We ran r²SCAN+rVV10 on a (21-30)-oriented AcS surface [P63/mmc] and found that its surface energy is 1.03 J/m2.
We ran r²SCAN+rVV10 on CaCoN [P42/mmc] and found that its volume is 14.7 Å³/atom.
We ran r²SCAN on GaP, doped with 10^17.6 cm⁻³ Zn, grown at 1000 °C with anion share 0.6 and 10^−2 bar of hydrogen, annealed at 500 °C and found that its log10 of the holes per cm³ is 17.53, its acceptor level is 0.0431 eV, its log10 of the compensating charge per cm³ is 12.53 and its supersaturation is -1.34 eV.
When Tl8Si3Te4Se6 [C2] is calculated with r²SCAN+rVV10, the formation energy is -0.40 eV/atom.
We ran DFT-r2SCAN on Li2SrMo2N4 [R-3m] and found that its magnetic moment is 0.00 μB/atom.
When ZrIr2 [I41/amd] is calculated with DFT-r2SCAN, the formation energy is -0.86 eV/atom.
We ran B3LYP-D3(BJ) saddle energies with OrbMol vibrations in Eyring rates on HF/HCOOH at 280 °C and 15000 Pa (remark: the pressure is the additive's, beside 1,000 Pa of HF) and found that its helper's share of the nitride's rate is 0.97, its log10 of the nitride's etch rate in nm/min is -1.11 and its log10 of the selectivity for nitride is 3.94.
When LaIr2B2C [I4/mmm] (compare: mixture) is calculated with BEEF-vdW, the formation energy in BEEF-vdW is -0.564 eV per atom, the spread of the formation energy over BEEF-vdW's ensemble is 0.079 eV per atom, the spread of the energy above the mixture of its competing phases is 25 meV per atom and the share of the ensemble in which it lies below the mixture of its competing phases is 3 %.